Q: What does DFT (LDA) give for Sc5SiTe4 (space group I4/m) (+4.5% biaxial strain in the (001) plane, other dimensions held)?
A: The DOS within ~0.2 eV of EF is 0.674 states/eV per atom.

Task: estimate the r2SCAN+rVV10 result for AlPd₃WMo₂Ge₂ (space group Pm) (at the lattice parameters of Mo₂WCo₃AlGe₂).
Answer: DOS within ~0.2 eV of EF 0.593 states/eV per atom

Q: What does LAK give for Sn₂NiAuCu (space group P3m1)?
A: The DOS within ~0.2 eV of EF is 0.298 states/eV per atom.

Q: What does vdW-DF-cx give for Ni₂PdPtCr₄ (space group Cmmm) (pressure: 10 GPa)?
A: The DOS within ~0.2 eV of EF is 1.157 states/eV per atom.

Task: estimate the DFT-r2SCAN result for Ga₂Y (space group Cmcm) (at the lattice parameters of YSn₂).
Answer: DOS within ~0.2 eV of EF 0.758 states/eV per atom

Task: estimate the DFT-PBEsol result for Sn₂Si₇C (space group R3m).
Answer: DOS within ~0.2 eV of EF 0.119 states/eV per atom

Q: What does TASK give for SnPt₄Sr₂GeSi₂ (space group P4̄m2) (pressure: 8 GPa)?
A: The DOS within ~0.2 eV of EF is 0.339 states/eV per atom.

Task: estimate the DFT-PBEsol result for Ni₂Pt₃ (space group P1̄) (NM calculation).
Answer: DOS within ~0.2 eV of EF 2.132 states/eV per atom and energy with respect to the ferromagnetically initialized state 31.12 meV per Ni atom

Q: What does HSE12s give for TaMo3Ni2Co2 (space group Fmm2) (remark: doubtful: the k-mesh, or the interpolation on it, may be too coarse)?
A: The DOS within ~0.2 eV of EF is 0.498 states/eV per atom.

Task: estimate the MS2 result for beta-diniobium carbide.
Answer: DOS within ~0.2 eV of EF 0.419 states/eV per atom

Task: estimate the r2SCAN+SOC result for In₃RhIr₂Zr₃ (space group P6̄2m).
Answer: DOS within ~0.2 eV of EF 0.461 states/eV per atom

Task: estimate the DFT-PBEsol result for In₃NiMn₂ (space group P4/mmm).
Answer: DOS within ~0.2 eV of EF 0.642 states/eV per atom, spin polarisation in the vicinity of the Fermi level -18.33 % and largest on-site spin moment 3.104 μB

Q: What does DFT-r2SCAN give for AgCo₃Ir (space group R3m)?
A: The DOS within ~0.2 eV of EF is 0.821 states/eV per atom, the spin polarisation in the vicinity of the Fermi level is -65.55 % and the largest on-site spin moment is 2.062 μB.

Q: What does optB88-vdW give for tantalum diselenide (space group R3̄m) ((0001) biaxial strain, ε = +1.6%)?
A: The DOS within ~0.2 eV of EF is 0.620 states/eV per atom and the average vF is 4.384 10⁵ m/s.

Task: estimate the DFT-PBEsol result for Sn₂SSe (space group P4̄m2).
Answer: DOS within ~0.2 eV of EF 0.541 states/eV per atom and average vF 5.331 10⁵ m/s

Task: estimate the DFT-r2SCAN result for Ni₃W (space group P6₃/mmc) ((112̄0) biaxial strain, ε = +3.6%).
Answer: DOS within ~0.2 eV of EF 0.837 states/eV per atom, E_strain 39.42 meV/atom and average in-plane stress (σxx + σyy)/2 (tensile > 0) 14.93 GPa

Q: What does DFT-PBEsol give for W5Mo (space group C2/m) (+3.6% biaxial strain in the (100) plane, other dimensions held)?
A: The DOS within ~0.2 eV of EF is 0.508 states/eV per atom, the E_strain is 84.19 meV/atom and the average in-plane stress (σxx + σyy)/2 (tensile > 0) is 22.47 GPa.

Task: estimate the rSCAN result for EuNiGe3 (space group I4mm) (remark: doubtful: the average over energy may be far from the value at the Fermi level itself, and can even change the other way).
Answer: DOS within ~0.2 eV of EF 0.547 states/eV per atom and spin polarisation in the vicinity of the Fermi level 41.11 %

Q: What does rev-vdW-DF2 give for Ba₄O₃ (space group R3̄m) (pressure: 4 GPa)?
A: The DOS within ~0.2 eV of EF is 0.368 states/eV per atom.

Task: estimate the HISS result for Al₃Ru₄Nb (space group Cmmm) ((100) biaxial strain, ε = -0.8%).
Answer: DOS within ~0.2 eV of EF 0.206 states/eV per atom

Task: estimate the DFT (LDA) result for PdPtSi2 (space group P4mm).
Answer: DOS within ~0.2 eV of EF 0.195 states/eV per atom and average vF 7.265 10⁵ m/s

Q: What does DFT-PBEsol give for Mo₂La₂C₃ (space group C2/m) (at the lattice parameters of Y₂Mo₂C₃)?
A: The DOS within ~0.2 eV of EF is 0.462 states/eV per atom.

Task: estimate the HISS result for Cu₄IrTi (space group F4̄3m) ((001) biaxial strain, ε = +1.2%).
Answer: DOS within ~0.2 eV of EF 0.636 states/eV per atom, E_strain 3.425 meV/atom and average in-plane stress (σxx + σyy)/2 (tensile > 0) 3.558 GPa

Task: estimate the MS-PBEl result for Al₂MoTi₃ (space group P3̄m1).
Answer: DOS within ~0.2 eV of EF 0.401 states/eV per atom

Q: What does PBEsol+SOC give for Al₄CuRh₃ (space group Pmmm)?
A: The DOS within ~0.2 eV of EF is 0.393 states/eV per atom.

Q: What does DFT-HSE06 give for Pt₇Co₂ (space group Fmmm)?
A: The DOS within ~0.2 eV of EF is 0.464 states/eV per atom, the spin polarisation in the vicinity of the Fermi level is 2.21 % and the largest on-site spin moment is 2.513 μB.

Task: estimate the sX-LDA result for SnCdLi₂ (space group F4̄3m).
Answer: DOS within ~0.2 eV of EF 0.092 states/eV per atom

Task: estimate the rev-vdW-DF2 result for ZrRu3N4 (space group Cmmm) (at 6 GPa).
Answer: DOS within ~0.2 eV of EF 0.924 states/eV per atom

Q: What does DFT-PBEsol give for RuNi3GeSi3 (space group R3)?
A: The DOS within ~0.2 eV of EF is 0.359 states/eV per atom.

Q: What does DFT (LDA) give for vanadium sesquioxide (space group C2/m)?
A: The DOS within ~0.2 eV of EF is 0.693 states/eV per atom.

Task: estimate the LDA (VWN) result for RuMo₃Nb₄ (space group Pmmm).
Answer: DOS within ~0.2 eV of EF 0.598 states/eV per atom

Experimentally, NiCo (Fm-3m) at ambient pressure has an ordered moment of 1.8 μB (for Co, neutron diffraction).
Q: What does DFT-HSE06 give for NiCo (space group Pmma) (pressure: 20 GPa)?
A: The DOS within ~0.2 eV of EF is 0.392 states/eV per atom, the spin polarisation in the vicinity of the Fermi level is -48.36 % and the largest on-site spin moment is 2.152 μB.